DFT results

ordered GeSe0.25S0.75 [P-1, No. 2], substitutional Au impurity at the Ge site, ordered alloy, Wyckoff position 2i with 2 S and 1 Se neighbors at an average distance of 2.48 Å by r2SCAN+rVV10 with HSE06 band edges (remark: may be too deep; this method missed its lab check on levels) => zero-phonon line (ZPL) for hole capture at q = -3 1.05 eV, relaxation energy E_rel (hole capture, initial charge -3) 0.27 eV, mean phonon energy ħω for hole capture at q = -3 17 meV, lower-bound Huang-Rhys factor for capture of a hole by the defect with charge -3 15.5, classical NMP hole-capture barrier (initial charge state -3) 0.57 eV, luminescence band width at 300 K for capture of a hole by the defect with charge -3 0.28 eV
ordered Mg0.25Zn0.75Se [P-43m, No. 215], substitutional Au impurity at the Mg site, chemically ordered alloy by DD-RSH-CAM (remark: this method missed its lab check on levels) => ZPL position for electron capture by a center of charge 0 2.20 eV, Franck-Condon shift dFC for capture of an electron by a center of charge 0 0.31 eV, ⟨ħω⟩ (e⁻ capture, initial q = 0) 21 meV, Huang–Rhys factor (lower bound) for electron capture in the 0 charge state 14.5, classical barrier for nonradiative electron capture in the 0 charge state 2.91 eV, vertical emission energy for radiative electron capture by the 0 state 1.89 eV
2H-MoTe2 [P63/mmc], Ga on Mo's site by r2SCAN+rVV10 with HSE06 band edges (remark: a charge may not be stable; this method missed its lab check on levels) => zero-phonon line (ZPL) for hole capture at q = -1 0.64 eV, relaxation energy E_rel (hole capture, initial charge -1) 0.10 eV, mean phonon energy ħω for hole capture at q = -1 13 meV, lower-bound Huang-Rhys factor for capture of a hole by the defect with charge -1 7.8, classical NMP hole-capture barrier (initial charge state -1) 0.73 eV, luminescence band width at 300 K for capture of a hole by the defect with charge -1 0.17 eV
ordered AlSb0.125As0.875 [F-43m, No. 216], substitutional Ba impurity at the Al site, ordered-alloy host, Wyckoff position 16e, coordinated by 4 As atoms (mean bond length 2.48 Å) by DFT-HSE06 (remark: not checked against measurements) => ZPL position for electron capture by a center of charge 0 0.97 eV, Franck-Condon shift dFC for capture of an electron by a center of charge 0 0.23 eV, ⟨ħω⟩ (e⁻ capture, initial q = 0) 27 meV, classical barrier for nonradiative electron capture in the 0 charge state 0.59 eV, vertical emission energy for radiative electron capture by the 0 state 0.74 eV, PL band width W(300 K) for electron capture by the 0 state 0.27 eV
ordered inverse spinel Zn2SnO4 [P4_122, No. 91], substitutional Re impurity at the Zn site, lattice site of multiplicity 4 and Wyckoff letter a, bonded to 6 O, bond lengths averaging 2.13 Å by DFT-HSE06 => ZPL position for electron capture by a center of charge +3 2.20 eV, Franck-Condon shift dFC for capture of an electron by a center of charge +3 1.09 eV, ⟨ħω⟩ (e⁻ capture, initial q = +3) 76 meV, Huang–Rhys factor (lower bound) for electron capture in the +3 charge state 14.4, classical barrier for nonradiative electron capture in the +3 charge state 0.29 eV, vertical emission energy for radiative electron capture by the +3 state 1.12 eV
Al4Sb3As [P-43m], vanadium (V, which isn't a vacancy) on Al's site, an ordered alloy by r2SCAN+rVV10 with HSE06 band edges (remark: this method missed its lab check on levels) => zero-phonon line (ZPL) for hole capture at q = -1 1.11 eV, relaxation energy E_rel (hole capture, initial charge -1) 0.13 eV, mean phonon energy ħω for hole capture at q = -1 24 meV, lower-bound Huang-Rhys factor for capture of a hole by the defect with charge -1 5.5, classical NMP hole-capture barrier (initial charge state -1) 1.81 eV, luminescence band width at 300 K for capture of a hole by the defect with charge -1 0.20 eV
HfZrO4 [P21], interstitial Li, an ordered alloy by DFT-HSE06 (remark: the carriers may be the host's own; a lower state may be missing; this method missed its lab check on levels) => zero-phonon line (ZPL) for hole capture at q = 0 5.11 eV, relaxation energy E_rel (hole capture, initial charge 0) 1.01 eV, mean phonon energy ħω for hole capture at q = 0 67 meV, lower-bound Huang-Rhys factor for capture of a hole by the defect with charge 0 15.0, classical NMP hole-capture barrier (initial charge state 0) 4.16 eV, luminescence peak if a centre of charge 0 captures a hole radiatively 4.10 eV
ordered Mg0.125Zn0.875Se [F-43m, No. 216], substitutional Ni impurity at the Zn site, ordered-alloy host, Wyckoff position 24g, coordinated by 4 Se atoms (mean bond length 2.46 Å) by DFT-HSE06 (remark: this method missed its lab check on levels) => zero-phonon line (ZPL) for hole capture at q = -1 1.89 eV, relaxation energy E_rel (hole capture, initial charge -1) 0.21 eV, mean phonon energy ħω for hole capture at q = -1 26 meV, lower-bound Huang-Rhys factor for capture of a hole by the defect with charge -1 8.0, classical NMP hole-capture barrier (initial charge state -1) 3.31 eV, luminescence peak if a centre of charge -1 captures a hole radiatively 1.68 eV
rutile GeO2, substitutional W impurity at the Ge site by DFT-HSE06 => ZPL position for electron capture by a center of charge +2 2.22 eV, Franck-Condon shift dFC for capture of an electron by a center of charge +2 0.87 eV, ⟨ħω⟩ (e⁻ capture, initial q = +2) 87 meV, Huang–Rhys factor (lower bound) for electron capture in the +2 charge state 9.9, classical barrier for nonradiative electron capture in the +2 charge state 0.52 eV, vertical emission energy for radiative electron capture by the +2 state 1.35 eV
ordered In0.25Al0.75As [P-43m, No. 215], substitutional Zr impurity at the Al site, chemically ordered alloy by DFT-HSE06 (remark: this method missed its lab check on levels) => zero-phonon line (ZPL) for hole capture at q = 0 1.33 eV, relaxation energy E_rel (hole capture, initial charge 0) 0.13 eV, luminescence peak if a centre of charge 0 captures a hole radiatively 1.20 eV, luminescence band width at 300 K for capture of a hole by the defect with charge 0 0.19 eV
Cd1 Te1, interstitial Pd atom by DFT-HSE06 (remark: a lower state may be missing; this method missed its lab check on levels) => ZPL position for electron capture by a center of charge +1 1.34 eV, Franck-Condon shift dFC for capture of an electron by a center of charge +1 0.20 eV, ⟨ħω⟩ (e⁻ capture, initial q = +1) 15 meV, Huang–Rhys factor (lower bound) for electron capture in the +1 charge state 13.1, classical barrier for nonradiative electron capture in the +1 charge state 1.66 eV, vertical emission energy for radiative electron capture by the +1 state 1.14 eV
rhombohedral MoS2, interstitial C atom by r2SCAN+rVV10 with HSE06 band edges (remark: a lower state may be missing) => ZPL position for electron capture by a center of charge 0 0.84 eV, Franck-Condon shift dFC for capture of an electron by a center of charge 0 0.07 eV, PL band width W(300 K) for electron capture by the 0 state 0.14 eV